DFT results

We ran HSE06 hybrid DFT on a regular C-C bond with added 2 H near the interface of SiO2 on the polar faces of 4H-SiC (model 4) (1.1 Å into the 4H-SiC from interface 1, the Si face, (0001), of 4H-SiC against SiO2) (remark: one site in one model; the passivant doesn't stay bonded at the defect; its depth differs with its charge; not checked against measurements) and found that its binding energy (positive if bound) relative to 2 separate atoms of interstitial H 7.2 Å into the 4H-SiC (Fermi level at the VBM of 4H-SiC) is 2.44 eV.